DFT results

Nb6WBi (F4_132) was studied in r²SCAN, where its volume equals 19 Å³ per atom.

KNO (Imm2) was studied in HSE, where its calculated band gap equals 1.4 eV.

Within r²SCAN, TiV4W3 (P-4m2) is found to have a bulk modulus of 196 GPa.

ZrTi2O5 (C2/m) was studied in r²SCAN+U, where its energy of formation equals -3.3 eV per atom.